{"compound": "gaseous AlEt3", "system": "name: triethylaluminium", "method": "PBE0-D3(BJ)//ωB97X-D3(BJ)", "remark": "not checked against measurements; the ion is at best metastable", "EA_adiab [eV]": 0.12, "anion vertical electron detachment energy (VEDE) [eV]": 0.81}